{"formula": "trigonal GaInAs2", "sg": "P3m1, #156", "case": "(11-20) surface, 6.2 Å film", "xc": "HSE06", "conduction band minimum below the vacuum level [eV]": 4.14}
{"formula": "monoclinic InSe", "sg": "C2/m, #12", "case": "two-dimensional crystal, 3 layers", "xc": "LDA", "cleaving energy [J/m^2]": 0.37}